DFT results

At the r²SCAN+rVV10 with HSE06 band edges level, P4/mmm NbRu(111) on Pnma BaCu2S2(100) (remark: this method failed a lab check: a barrier's change between two metals on one substrate) shows a Schottky barrier to the conduction band of 0.844 eV and a Schottky barrier to the valence band of 1.19 eV.

At the r²SCAN+rVV10 level, orthorhombic Te2SO7(010)/rhombohedral RbSmSe2(10-14) shows a work of separation per unit area of 0.186 J/m^2, a shortest nearest-neighbour distance across the interface of 2.59 angstrom and an interfacial dipole shift of -0.0802 eV.

According to r²SCAN+rVV10, orthorhombic InOF(100)/tetragonal AgGaS2(110) has a work of separation per unit area of 1.53 J/m^2, a shortest nearest-neighbour distance across the interface of 1.94 angstrom and an interfacial dipole shift of 0.494 eV.

At the r²SCAN+rVV10 level, tetragonal TaAs(103)/rhombohedral ZnTiO3(10-14) shows a shortest nearest-neighbour distance across the interface of 2.02 angstrom and an interfacial dipole shift of 0.471 eV.

At the r²SCAN+rVV10 level, Fm-3m Ag(111) on P-3m1 Ba5Nb4O15(0001) (remark: this method failed a lab check: work of separation) shows a work of separation per unit area of 0.552 J/m^2.

According to r²SCAN+rVV10 with HSE06 band edges, trigonal ZrSe2(0001)/zircon-type HfSiO4(100) has a valence band discontinuity ΔE_v (positive if higher in the film) of 3.13 eV and a conduction band discontinuity ΔE_c (positive if higher in the film) of -3.32 eV.

At the r²SCAN+rVV10 with HSE06 band edges level, cubic PbTe(110)/orthorhombic Sb2S3(100) shows a valence band discontinuity ΔE_v (positive if higher in the film) of 1.05 eV and a conduction band discontinuity ΔE_c (positive if higher in the film) of -0.352 eV.

At the r²SCAN+rVV10 level, 3C-Ag(100)/monoclinic NdS2(100) (remark: this method failed a lab check: work of separation) shows a work of separation per unit area of 0.960 J/m^2.